First-principles data

| crystal | space group | system | functional | remark | result |
|---|---|---|---|---|---|
| Cu3Se2 | R32, no. 155 | under 12 GPa pressure | PBEsol | - | D(E) averaged from about 0.2 eV below to about 0.2 eV above EF 0.753 states/eV per atom |
| MgRh6Pt | C2/m | at 2.5 GPa | r2SCAN | - | lattice parameter along the a axis 8.522 angstrom; unit-cell parameter b 3.841 angstrom; c lattice constant 7.683 angstrom; crystallographic density Dx 12.40 g/cm3; average distance from each atom to its closest neighbor 2.682 angstrom; minimum distance from Rh to its nearest neighbors 2.666 angstrom |
| TaNbCo4Mo2 | P-4m2 | - | r2SCAN | - | formation energy 0.30 eV/atom |
| Mn4HgGaC2 | P-6m2, no. 187 | in the ferromagnetic phase | PBEsol | - | net magnetic moment μ 0.96 μB/atom |
| C12H8N2Te4 | P-1, no. 2 | +2% (001) biaxial strain, out-of-plane dimension fixed | rVV10 | - | D(E) averaged from about 0.4 eV below to about 0.4 eV above EF 0.113 states/eV per atom; strain energy per atom 1.599 meV/atom; mean in-plane normal stress in the tension-positive convention 0.813 GPa |
| spinel ZnGa2O4 | Fd-3m | - | LDA | - | calculated band-gap energy 2.58 eV |
| Sc2MnCuC | P4/mmm, no. 123 | - | PBEsol+SOC | not the ground state | D(E) averaged from about 0.2 eV below to about 0.2 eV above EF 0.957 states/eV per atom; max. atomic spin moment ms 1.465 μ_B; highest atom-resolved orbital moment mL in absolute value 0.025 μ_B |
| Cs4Se2TeS3 | Cc, no. 9 | 62% unlike-species pairs, P1 ordering | PBEsol | - | volume 35.4 A^3/atom |
| Mg2CoCuN2 | Pmmm, no. 47 | - | PBEsol | - | volume 12.0 A^3/atom |
| SrGe2Te3 | P-3m1, no. 164 | - | r2SCAN | - | formation energy -0.60 eV/atom |
| Cd4SSe2Te | P-4m2, no. 115 | - | PBEsol | without LO-TO splitting | highest phonon wavenumber at q = 0 (without LO–TO splitting) 250 cm^-1 |
| YAgGa | C2/m, no. 12 | - | HSE12s+SOC | - | D(E) averaged from about 0.2 eV below to about 0.2 eV above EF 0.427 states/eV per atom |